Computed values

Crystal	Space group	measured	Functional	Incompressibility [GPa]
Al14RbTe2Th6Y2	R-3m, No. 166	-	DFT (r2SCAN)	69
BiCs2S2	Pc, No. 7	-	r2SCAN+rVV10	15
Hf11N16Nb5	I4mm, No. 107	-	DFT (PBEsol)	292
Bi5LaNaTi3	C2/m, No. 12	-	r2SCAN+rVV10	49
Ca5YGe3	Pnma	-	DFT (r2SCAN)	41
AlB6EuO18Sr5Y	P1, No. 1	-	DFT (r2SCAN)	94
ordered In0.5Al0.5Cl2	P21/c, No. 14	-	DFT (r2SCAN)	8
CsDyS2	P63/mmc, No. 194	-	r2SCAN+rVV10	48
Ge3O16Zr5	C2, No. 5	-	DFT (r2SCAN)	219
B7HfPtTi3	P-3m1, No. 164	-	DFT (r2SCAN)	241
AsKO6Te	P-31c, No. 163	-	DFT (r2SCAN)	66
LiPrSi2O6	C2/c	-	DFT (r2SCAN)	89
LaNi2Ir3	P6/mmm	-	DFT (r2SCAN)	215
Ca6Ni16Si7	R3m, No. 160	-	DFT (r2SCAN)	118
AlF6Sc	R-3, No. 148	-	DFT (r2SCAN)	22
I2O12Zn5	Pn-3, No. 201	-	DFT (r2SCAN)	160
Hf2LaN10Ta2Y3	P1, No. 1	-	DFT (r2SCAN)	183
Ge2Ni3	Pmma, No. 51	-	DFT (PBEsol)	180
NRe2Ru	P-6m2, No. 187	-	DFT (r2SCAN)	397
B2NiTa	Cmcm, No. 63	-	DFT (r2SCAN)	308
Cu2La4O8Se2W	Ccce, No. 68	-	DFT (r2SCAN)	91
B2KNaO10Te2	Pna21, No. 33	-	DFT (r2SCAN)	115
N6Nd4O5Si4	P213, No. 198	-	DFT (r2SCAN)	132
NaO12S3YZn	R3c, No. 161	-	DFT (r2SCAN)	62
ABW-type CsFeO4Si	-	-	r2SCAN+U	44
InLaO3	R3c, No. 161	-	DFT (r2SCAN)	129
Cs2O2Pd	I4/mmm, No. 139	-	r2SCAN+rVV10	28
ScZr2NbN4	I-4m2	-	DFT (r2SCAN)	265
SrSnTe2	R-3m	-	r2SCAN+rVV10	41
MgTi3V2Si2O16	C2/m	-	DFT (PBEsol)	92
B15Co16	Cm, No. 8	-	DFT (r2SCAN)	296
rock salt FK	-	bulk modulus 31.9 GPa (cubic, single crystal, 298 K, derived from single-crystal elastic constants)	DFT (PBEsol)	33